Calculated properties

Ta3AlB8 (P6/mmm), neutral Al vacancy, 48-atom cell, from the pure elements by HSE06 (remark: doubtful: it includes the strain energy of another functional's geometry) => formation energy -0.14 eV
LaFe2Si (R3m), neutral Si vacancy, 32-atom cell, from the pure elements by PBEsol => formation energy 3.12 eV
Ge3BiGaTe6 (Cm), V_Te^× (site 2 of 6), 33-atom cell, from the pure elements by r2SCAN (remark: doubtful: it includes the strain energy of another functional's geometry) => formation energy 1.04 eV
intermetallic TiSn2 (Fddd), V_Sn^× (4-fold site), 36-atom cell, Ti-rich by MACE-MPA-0 (machine-learned potential) => formation energy 1.50 eV
intermetallic Y3TaPd12 (P4/mmm), V_Pd^× (site 1 of 5), 32-atom cell, from the pure elements by r2SCAN => formation energy 1.75 eV
Ir2BaBP (I4mm), V_P^×, 25-atom cell, from the pure elements by HSE06 (remark: doubtful: it includes the strain energy of another functional's geometry) => formation energy 3.17 eV
K2Se5 (C2/m), neutral K vacancy, 28-atom cell, K-rich by r2SCAN+D4 => formation energy 3.12 eV
indium monotelluride (C2/m), Te_In^× (site 3 of 3), 36-atom cell, In-rich by HSE06+D3(BJ) (remark: doubtful: it includes the strain energy of another functional's geometry) => formation energy 3.00 eV
HgZn2STe2 (P3m1), neutral Te vacancy (next to 3 Hg and 1 Zn), 24-atom cell, from the pure elements by PET-OMat-S (machine-learned potential) => formation energy 0.82 eV
GaIn4P2Sb3 (P1), V_P^× (next to 4 In), 30-atom cell, from the pure elements by PET-MAD-S 1.6 (machine-learned potential) => formation energy 2.39 eV
Mg6YTi (P4/mmm), neutral Y-on-Mg antisite (site 2 of 2), 32-atom cell, from the pure elements by SOGGA (remark: doubtful: it includes the strain energy of another functional's geometry) => formation energy -0.02 eV
TiCo2Al3 (P4/mmm), neutral Ti-on-Co antisite, 24-atom cell, from the pure elements by MS-B86bl (remark: doubtful: it includes the strain energy of another functional's geometry) => formation energy 2.38 eV
Ge3Sb2Se2Te4 (Cm), V_Te^× (site 2 of 4), 33-atom cell, from the pure elements by rVV10 (remark: doubtful: it relaxed to a cell whose proportions differ from the given one's by over 8%) => formation energy 1.32 eV
CeNiB4 (cerium nickel boride) (I4/mmm), V_B^× (4-fold site), 24-atom cell, from the pure elements by HSE06 (remark: doubtful: it includes the strain energy of another functional's geometry) => formation energy 2.95 eV
intermetallic Co3Pt (I4/mmm), V_Co^× (site 3 of 3), 32-atom cell, Co-rich by r2SCAN => formation energy 1.42 eV
Sn3Si4 (tin silicide) (C2/m), V_Si^× (site 2 of 4), 42-atom cell, Sn-rich by MS-PBEl (remark: doubtful: it includes the strain energy of another functional's geometry) => formation energy 2.12 eV